Simulation summary

Within TASK, bcc Li (remark: not checked against measurements) is found to have a ballistic conductance per area (across the (001) plane) of 0.776 ×10¹⁵ S/m², a ballistic conductance per area (across the (110) plane) of 0.771 ×10¹⁵ S/m², a ballistic conductance per area (across the (111) plane) of 0.792 ×10¹⁵ S/m² and a ballistic conductance per area (mean over all planes) of 0.777 ×10¹⁵ S/m². The Li–vacancy complex (Li<sub>i</sub>–V<sub>Si</sub>) in low quartz (SiO<sub>2</sub>) (charge -2, spin 1/2, about C1 symmetry, nucleus: Li with 4 O at 1.79 to 1.89 Å, part of the defect, 1.89 Å from the atom with the most spin) was studied in r²SCAN on HSE06 geometries (remark: HSE06, which gave the structure, may spread the hole too far), where its isotropic ⁷Li hyperfine coupling a equals -5.09 MHz, its axial ⁷Li hyperfine coupling b (A∥ = a + 2b) equals 2.25 MHz, its quadrupole coupling eQVzz/h of ⁷Li equals -0.23 MHz and its net spin on the atom (in its Voronoi cell) equals -0.005 electrons. Sb at the Si position in alpha-Si<sub>3</sub>N<sub>4</sub> [No. 159] (Wyckoff 6c, CN = 4 (N), d<sub>avg</sub> = 1.74 Å) was studied in r²SCAN with HSE06 band edges (remark: a charge may not be stable; the host's gap may be too narrow; this method missed its lab check), where its transition level above valence band (-1/-2) equals 5.47 eV and its transition level below conduction band (-1/-2) equals 0.66 eV. TaCl5 adsorbed on a full inhibitor layer of (dimethylamino)trimethylsilane (bound by SiMe3(NMe2) → SiC5H14N* + ½ H2; 2.0 per nm²) on W (110), bare (slab cell with a surface area of 1.48 nm²) was studied in transition-state theory on optB88-vdW//r²SCAN+rVV10 (remark: not checked against measurements; it binds more strongly between the inhibitors; with estimated vibrations), where its Arrhenius activation energy of molecular desorption (400 °C) equals 0.69 eV, its log10 of the rate constant of molecular desorption in s⁻¹ (250 °C) equals 11.2 and its log10 of the rate constant of molecular desorption in s⁻¹ (400 °C) equals 12.7. Within PBE0-D3(BJ) on r²SCAN+rVV10 geometries, the reaction Si-CH3 + H2 → Si-H + CH4 of one molecule with one Si-CH3 bond in amorphous hydrogenated silicon carbide (a-SiC:H) containing 42 at.% hydrogen (Si<sub>40</sub>C<sub>44</sub>H<sub>60</sub> model) (at one 1.89 Å bond picked for a low transition state, with the attacked Si bonded to 3 C and 1 Si, and the leaving C to 3 H and 1 Si at angles of 107°, 107° and 119° to the bond) (remark: the glass is a bond-switching model) is found to have a theoretical gap of the cell at Γ (before the molecule comes) of 4.67 eV, a theoretical gap of the cell at Γ (with the molecule beside it, before it reacts) of 4.66 eV, a theoretical gap of the cell at Γ (at the transition state) of 4.14 eV and a theoretical gap of the cell at Γ (in the product) of 4.65 eV. Within r²SCAN+rVV10, a top Hf atom (originally bonded to 5 F and 1 O) carrying 3 NMe2 (the surface has 3 F fewer) on amorphous HfO2 with 6.7 F per nm² (1.19 nm² cell) (remark: one patch of a glass that a learned potential made; the surface is metastable, as it has a lower form) is found to have a Bader charge of the Hf atom of 2.63 e, a total Bader charge of the ligands of -1.72 e, an outward displacement of the Hf atom of 0.22 Å, a length of the Hf atom's shortest bond to the surface of 2.02 Å and a number of the Hf atom's remaining bonds to the surface of 3. Within HSE06, As in an interstitial position in 2H-WSe<sub>2</sub> [No. 194] (remark: a charge may not be stable; a lower state may be missing; may be too deep; a less sure level; this method missed its lab check) is found to have a transition level above valence band (+2/0) of 0.06 eV and a transition level below conduction band (+2/0) of 1.45 eV. NH<sub>2</sub> on clean NiSi(010) (Pnma setting, b the shortest axis) (not dissociated, surface concentration 0.89E14 cm-2) was studied in RPBE (remark: the thin slab distorts; the surface is metastable, as it has a lower form), where its shortest bond from adsorbate N to surface Si equals 1.74 Å. Within r²SCAN ΔSCF on r²SCAN+rVV10 geometries, an S atom (bonded to C, and to Ru and Al of the surface) of intact adsorbed COS on clean (110) surface of RuAl (at a coverage of 1.00/nm²) (remark: its lab check passed, but had no case like this; at best metastable, as a reacted form is lower) is found to have a core-level S 2p3/2 binding energy (from the Fermi level, calibrated to one measured line) of 161.67 eV. Mo in place of one Co atom 3.0 Å below the Co/Si-terminated CoSi(100) surface was studied in r²SCAN+rVV10 on rescaled rev-vdW-DF2 geometries (remark: the same calculation in rev-vdW-DF2 missed its lab check on pure metals; the slab may have a lower magnetic state; the clean slab may be magnetic), where its substitution energy (Mo taken from solid Mo, Co returned to ferromagnetic solid Co) equals 1.73 eV. Within r2SCAN, an O atom (bonded to 2 In and 1 Ga; 3.18 Å from the defect) at an O vacancy (charge +2; the missing O was bonded to 2 In and 1 Ga; nearest metals In at 2.3 Å, In at 2.4 Å, Ga at 2.6 Å, Zn at 3.4 Å and Ga at 3.5 Å) in amorphous indium gallium zinc oxide with an atomic ratio of In:Ga:Zn = 3:1:2 (remark: such values missed their lab check; a learned potential made the glass) is found to have a quadrupole coupling C_Q of ¹⁷O of 5.10 MHz and a field-gradient asymmetry η of 0.34. CH<sub>2</sub>C(OH)CHCO* dissociation to CH<sub>2</sub>C(O)CHCO* + H* at the (0001) surface of ruthenium was studied in rev-vdW-DF2 (remark: this method missed its lab check), where its activation barrier from the adsorbed reactant equals 0.48 eV and its energy of the transition state relative to the gas-phase reactant equals -3.06 eV.